DFT results

When a pair made of the O vacancy and N replacing O in hexagonal La2O3 (charge 0, spin 1/2, on the O site with 6 La at a mean 2.73 Å and the O site with 4 La at a mean 2.39 Å, about Cs symmetry, nucleus: La with 1 N at 2.33 Å and 5 O at 2.33 to 2.84 Å, 4.09 Å from the atom with the most spin, mean of 2 alike) is calculated with DD-PBE0 on HSE06 geometries (remark: the isotropic part lacks core polarization), the isotropic part of the ¹³⁹La hyperfine tensor is 109 MHz and the ¹³⁹La dipolar hyperfine term A_dip (A∥ = A_iso + 2A_dip) is 18.6 MHz.